DFT (PBEsol) gives Ti2ZrHfP2 (No. 107) a density of electronic states g(E) within roughly 0.2 eV on either side of the Fermi level of 0.502 states/eV per atom, a shear modulus (VRH average) of 94.91 GPa, an E_VRH of 239.3 GPa, a second-order elastic constant C11 of 250.2 GPa, a second-order elastic constant C12 of 147.8 GPa and a second-order elastic constant C13 of 94.68 GPa.
DFT (PBEsol) gives AlGaZr (No. 51) (remark: doubtful: it relaxed to a cell whose proportions differ from the given one's by over 8%) a density of electronic states g(E) within roughly 0.2 eV on either side of the Fermi level of 0.378 states/eV per atom.
HSE06 hybrid DFT predicts that CoRhTa (No. 194) (+1.5% biaxial strain in the (0001) plane) has a density of electronic states g(E) within roughly 0.2 eV on either side of the Fermi level of 0.702 states/eV per atom, a strain-induced change in total energy of 10.87 meV per atom and a mean biaxial stress (tension positive) of 8.355 GPa.
HSE06 hybrid DFT gives ZnPtNiMg (No. 216) (on the lattice of MgIrPtZn) (remark: doubtful: the cells may be in different spin or electronic states, so their differences needn't come from the stated change) a density of electronic states g(E) within roughly 0.2 eV on either side of the Fermi level of 0.251 states/eV per atom.
rVV10 gives SnHf2Se4Te2 (No. 156) (on the lattice of Hf2TiSe4Te2) a density of electronic states g(E) within roughly 0.2 eV on either side of the Fermi level of 0.307 states/eV per atom.
HSE06 hybrid DFT predicts that AlInHf4 (No. 187) has a density of electronic states g(E) within roughly 0.2 eV on either side of the Fermi level of 0.734 states/eV per atom.
r2SCAN meta-GGA predicts that tetragonal YSi2 (+1.5% biaxial strain in the (110) plane) has a density of electronic states g(E) within roughly 0.2 eV on either side of the Fermi level of 0.397 states/eV per atom, a strain-induced change in total energy of 4.462 meV per atom and a mean biaxial stress (tension positive) of 2.469 GPa.
DFT-LDA predicts that CsCl-type AlCo has a density of electronic states g(E) within roughly 0.2 eV on either side of the Fermi level of 0.465 states/eV per atom and a Fermi velocity averaged over the Fermi surface of 3.226 10⁵ m/s.
PBEsol+SOC gives GaCuTa4 (No. 97) a density of electronic states g(E) within roughly 0.2 eV on either side of the Fermi level of 0.700 states/eV per atom.
vdW-DF-cx predicts that IrTi (No. 62) has a density of electronic states g(E) within roughly 0.2 eV on either side of the Fermi level of 0.833 states/eV per atom.
HSE06 hybrid DFT predicts that PtRhMo2 (No. 47) has a density of electronic states g(E) within roughly 0.2 eV on either side of the Fermi level of 0.519 states/eV per atom and a Fermi velocity averaged over the Fermi surface of 5.627 10⁵ m/s.
rev-vdW-DF2 predicts that MoO2I2 (No. 15) has a density of electronic states g(E) within roughly 0.2 eV on either side of the Fermi level of 0.204 states/eV per atom.
DFT-LDA gives Ga6Ca (No. 123) (on the lattice of SrGa6) a density of electronic states g(E) within roughly 0.2 eV on either side of the Fermi level of 0.334 states/eV per atom.
r2SCAN meta-GGA predicts that Zn4NiRh2 (No. 139) has a density of electronic states g(E) within roughly 0.2 eV on either side of the Fermi level of 0.179 states/eV per atom.
DFT (PBEsol) predicts that ZnCuSr2 (No. 160) (+2.4% uniaxial strain along [11-20]) has a density of electronic states g(E) within roughly 0.2 eV on either side of the Fermi level of 0.670 states/eV per atom, a Fermi velocity averaged over the Fermi surface of 4.926 10⁵ m/s, a strain-induced change in total energy of 1.427 meV per atom and an applied uniaxial stress (σ > 0 for tension) of 0.708 GPa.
rev-vdW-DF2 gives TaScP2 (No. 123) a density of electronic states g(E) within roughly 0.2 eV on either side of the Fermi level of 0.498 states/eV per atom and a Fermi velocity averaged over the Fermi surface of 6.714 10⁵ m/s.
r2SCAN meta-GGA predicts that AlNb2Ta (No. 123) has a density of electronic states g(E) within roughly 0.2 eV on either side of the Fermi level of 0.578 states/eV per atom, an isotropically averaged Drude plasma energy of 3.915 eV, an ωp (basal plane) of 3.729 eV, a c-axis Drude plasma frequency of 4.262 eV, a direction-averaged resistivity scaling figure of merit (ρ0λ) of 14.57 10⁻¹⁶ Ω m² and a (ρλ)_ab of 16.80 10⁻¹⁶ Ω m².
BLYP predicts that In2Au (No. 15) has a density of electronic states g(E) within roughly 0.2 eV on either side of the Fermi level of 0.372 states/eV per atom.
DFT-LDA gives KBaTi2O6 (Fm-3m) a density of electronic states g(E) within roughly 0.2 eV on either side of the Fermi level of 0.531 states/eV per atom and a maximum local spin moment of 0.000 μB.
r2SCAN meta-GGA predicts that AlPt2Lu2 (No. 71) has a density of electronic states g(E) within roughly 0.2 eV on either side of the Fermi level of 0.550 states/eV per atom.
DFT (PBEsol) gives GaCu2BaS4 (No. 121) a density of electronic states g(E) within roughly 0.2 eV on either side of the Fermi level of 0.454 states/eV per atom, a shear modulus (VRH average) of 23.17 GPa, an E_VRH of 62.29 GPa, a second-order elastic constant C11 of 116.2 GPa, a second-order elastic constant C12 of 75.07 GPa and a second-order elastic constant C13 of 48.71 GPa.
r2SCAN+rVV10 predicts that omega-Nb (P6/mmm) (+3% uniaxial strain along [1-100], other dimensions held) has a density of electronic states g(E) within roughly 0.2 eV on either side of the Fermi level of 1.004 states/eV per atom, a Fermi velocity averaged over the Fermi surface of 4.579 10⁵ m/s, a strain-induced change in total energy of 13.58 meV per atom and an applied uniaxial stress (σ > 0 for tension) of 7.562 GPa.
DFT (PBEsol) gives Hf3C2 (No. 166) a density of electronic states g(E) within roughly 0.2 eV on either side of the Fermi level of 0.449 states/eV per atom, an isotropically averaged Drude plasma energy of 3.430 eV, an ωp (basal plane) of 3.724 eV, a c-axis Drude plasma frequency of 2.749 eV, a direction-averaged resistivity scaling figure of merit (ρ0λ) of 18.70 10⁻¹⁶ Ω m² and a (ρλ)_ab of 15.97 10⁻¹⁶ Ω m².
HSE06 hybrid DFT gives NiPt7 (No. 225) (+2% biaxial strain in the (001) plane) a density of electronic states g(E) within roughly 0.2 eV on either side of the Fermi level of 0.534 states/eV per atom, a degree of spin polarisation around EF of -17.74 %, a maximum local spin moment of 1.466 μB, a strain-induced change in total energy of -47.91 meV per atom and a mean biaxial stress (tension positive) of 3.794 GPa.